Calculated properties

wurtzite-stannite Cu<sub>2</sub>MgSe<sub>4</sub>Si
functional: r2SCAN meta-GGA
hole Fröhlich polaron binding energy: 20 meV
electron polaron binding energy (Fröhlich model): 9 meV

AgCdCuSiTe<sub>4</sub> (space group I-4, no. 82)
functional: r2SCAN meta-GGA
hole Fröhlich polaron binding energy: 6 meV
electron polaron binding energy (Fröhlich model): 3 meV

Ca2Ga2SiO6(OH)2 (space group I-42m)
functional: r2SCAN meta-GGA
hole Fröhlich polaron binding energy: 843 meV
electron polaron binding energy (Fröhlich model): 144 meV

GeO<sub>6</sub>Te<sub>2</sub> (space group P2<sub>1</sub>/c, no. 14)
functional: r2SCAN meta-GGA
hole Fröhlich polaron binding energy: 245 meV
electron polaron binding energy (Fröhlich model): 203 meV

B<sub>2</sub>Ba<sub>2</sub>MgS<sub>6</sub> (space group C2/m, no. 12)
functional: r2SCAN meta-GGA
hole Fröhlich polaron binding energy: 103 meV
electron polaron binding energy (Fröhlich model): 80 meV

Ca<sub>3</sub>MoO<sub>6</sub> (space group R-3, no. 148)
functional: r2SCAN meta-GGA
hole Fröhlich polaron binding energy: 516 meV
electron polaron binding energy (Fröhlich model): 292 meV

lutetium pyrosilicate (space group C2/m, no. 12)
functional: r2SCAN meta-GGA
hole Fröhlich polaron binding energy: 405 meV
electron polaron binding energy (Fröhlich model): 147 meV

Rb6AlSb3 (space group P21/m)
functional: r2SCAN meta-GGA
remark: The slope is steeper than 3 meV/K, far beyond any that we have tested, so it's doubtful; By 300 K the gap moves by over half of itself, which is too much for a theory of second order
hole Fröhlich polaron binding energy: 38 meV
electron polaron binding energy (Fröhlich model): 15 meV

wolframite-type indium niobate
functional: r2SCAN meta-GGA
hole Fröhlich polaron binding energy: 239 meV
electron polaron binding energy (Fröhlich model): 181 meV

chalcopyrite AgAlSe2 (space group I-42d)
functional: r2SCAN meta-GGA
hole Fröhlich polaron binding energy: 28 meV
electron polaron binding energy (Fröhlich model): 13 meV

Sb2AsS2 (space group C2/m)
functional: r2SCAN meta-GGA
hole Fröhlich polaron binding energy: 16 meV
electron polaron binding energy (Fröhlich model): 14 meV

wurtz-stannite Ag<sub>2</sub>CdGeS<sub>4</sub>
functional: r2SCAN meta-GGA
hole Fröhlich polaron binding energy: 31 meV
electron polaron binding energy (Fröhlich model): 14 meV